- zinc-blende SiGe [F-43m], P on Si's site next to a vacancy of Si, an ordered alloy, net spin 1 μB at charge -2 and 0 μB at charge -3: DD-r2SCAN (remark: the same atoms are lower as another defect; such values missed their lab check) optical ionization energy (vertical) for electron detrapping from charge -3 0.16 eV, E_em^vert (h⁺ capture, initial q = -3) 0.94 eV
- diamond cubic Si [Fd-3m], Bi on Si's site next to C on Si's site, net spin 1 μB at charge 0 and 0 μB at charge -1: DFT-HSE06 (remark: such energies were too low in their lab check) optical ionization energy (vertical) for electron detrapping from charge -1 0.28 eV, E_em^vert (h⁺ capture, initial q = -1) 0.86 eV
- monoclinic HfO2 [P2_1/c], Nb_{Hf}-Si_{Hf} associate, net spin 1 μB at charge -2 and 2 μB at charge -3: DFT-r2SCAN (remark: may be a broken-symmetry spin state; the pair isn't bound at some charges; such energies were too low in their lab check) optical ionization energy (vertical) for electron detrapping from charge -3 1.00 eV
- bixbyite In2O3 [Ia-3], N on O's site next to a vacancy of O, net spin 1 μB at charge +2 and 0 μB at charge +1, in a metastable form at charge +2: DFT-r2SCAN (remark: one charge is never the lowest (negative U); the host also self-traps holes; such energies were too low in their lab check) vertical photoionisation energy for hole release from charge state +2 1.03 eV
- α-GaN, Li_{Ga}-Zn_{Ga} associate, net spin 1 μB at charge 0 and 2 μB at charge -1, in a metastable form at charge -1: HISS (remark: such values missed their lab check) optical ionization energy (vertical) for electron detrapping from charge -1 1.84 eV, E_em^vert (h⁺ capture, initial q = -1) 2.22 eV
- monoclinic ZrO2, Fe_{Zr} center, net spin 5 μB at charge +1 and 4 μB at charge 0: DFT-r2SCAN (remark: the spin is unsure; the host also self-traps holes; such energies were too low in their lab check) vertical photoionisation energy for hole release from charge state +1 1.06 eV
- zinc-blende GaAs [F-43m], O_{As}-V_{As} associate, net spin 1 μB at charge -1 and 0 μB at charge -2, in a metastable form at charge -1: DD-r2SCAN (remark: one charge is never the lowest (negative U); the same atoms are lower as another defect; such values missed their lab check) optical ionization energy (vertical) for electron detrapping from charge -2 0.66 eV, E_em^vert (h⁺ capture, initial q = -2) 0.69 eV
- 2H-WSe2 [P63/mmc], interstitial H, net spin 0 μB at charge +1 and 1 μB at charge 0: DFT-r2SCAN (remark: such energies were too low in their lab check) optical ionization energy (vertical) for electron detrapping from charge 0 0.24 eV, E_em^vert (h⁺ capture, initial q = 0) 0.84 eV
- alpha-Al2O3 [R-3c], Ga on Al's site next to a vacancy of O, net spin 0 μB at charge 0 and 1 μB at charge -1: DFT-r2SCAN (remark: such energies were too low in their lab check) optical ionization energy (vertical) for electron detrapping from charge -1 2.41 eV, E_em^vert (h⁺ capture, initial q = -1) 4.74 eV
- B4 ZnO, In_{Zn}-H_{i} associate, net spin 1 μB at charge +1 and 0 μB at charge 0, in a metastable form at charge 0: HISS (remark: one charge is never the lowest (negative U); the pair isn't bound at some charges; such values missed their lab check) optical ionization energy (vertical) for electron detrapping from charge 0 1.31 eV, E_em^vert (h⁺ capture, initial q = 0) 2.15 eV
- alpha-quartz SiO2, B_{Si}-Ge_{Si} associate, net spin 1 μB at charge -2 and 0 μB at charge -3, in a metastable form at charge -3: DFT-r2SCAN (remark: one charge is never the lowest (negative U); the pair isn't bound at some charges; an unsure charge correction; such energies were too low in their lab check) optical ionization energy (vertical) for electron detrapping from charge -3 2.27 eV, E_em^vert (h⁺ capture, initial q = -3) 4.34 eV
- A-La2O3, C_{La} center, net spin 0 μB at charge -1 and 1 μB at charge -2, in a metastable form at charge -1: DFT-r2SCAN (remark: it has rearranged away from the named sites; one charge is never the lowest (negative U); the same atoms are lower as another defect; such energies were too low in their lab check) optical ionization energy (vertical) for electron detrapping from charge -2 1.91 eV